DFT results

According to HISS, Ba3NP [P6_3/mmc] has a mean electron effective mass of 0.36 m_e.